DFT results

With HSE06, we obtain for C on O's site next to Cl on O's site in monoclinic ZrO2 (P21/c) (charge -2, spin 1/2, on the O site with 4 Zr at a mean 2.21 Å and the O site with 3 Zr at a mean 2.09 Å, about C1 symmetry, nucleus: Cl with 3 Zr at 2.41 to 2.64 Å, 2 O at 2.63 to 2.69 Å and 1 C at 2.72 Å, part of the defect, 2.41 Å from the atom with the most spin) a quadrupole coupling eQVzz/h of ³⁵Cl of 11.5 MHz, a field-gradient asymmetry η of 0.63, a net spin on the atom (in its Voronoi cell) of 0.015 electrons, a net p spin on the atom (in its PAW sphere) of -0.003 electrons and a net d spin on the atom (in its PAW sphere) of 0.004 electrons.